Formula & Space group & Functional & ρ$_{calc}$ [g/cm³] & Average nearest-neighbor distance [Å] & Lattice constant a [Å] & Lattice constant c [Å] & Mean distance between the lithium site and the 6 closest atoms [Å] \\
\hline
Ba-Li-Zn-Al compound BaLiZnAl & R3m & DFT-r2SCAN & 3.748 & 2.804 & 4.558 & 17.48 & 2.719 \\